Computed values

| crystal | space group | system | method | result |
|---|---|---|---|---|
| NiTh | Pnma | - | DFT (r2SCAN) | ρ 11.33 g/cm³; E_coh 5.69 eV atom⁻¹; Fermi-level density of states 0.784 per eV per atom |
| LaCuW2O8 | P-1 | - | DFT (r2SCAN) | enthalpy of formation -2.46 eV atom⁻¹ |
| Al2Ta3 | P4/mbm | NM calculation | DFT-PBE | ρ 11.66 g/cm³; E_coh 6.48 eV atom⁻¹; Fermi-level density of states 0.30 per eV per atom |
| Nd3O7Sb | Cmcm | - | r2SCANh | enthalpy of formation -3.13 eV atom⁻¹ |
| BCoO3 | R-3c | - | r2SCAN+U | bulk elastic modulus 241 GPa |
| B2CrFeO6 | R-3 | - | r2SCAN, from the elastic constants | vL (polycrystal) 9.13 km/s; vt (polycrystal) 5.15 km/s; Debye temperature (TD) derived from the elastic tensor 816 K |
| B3Ni7 | P63mc | - | DFT-PBEsol | ρ 8.29 g/cm³; Fermi-level density of states 0.51 per eV per atom |
| Ag3K2S3Tl | Cmcm | - | hybrid DFT (HSE06) | calculated VBM–CBM gap 2.24 eV |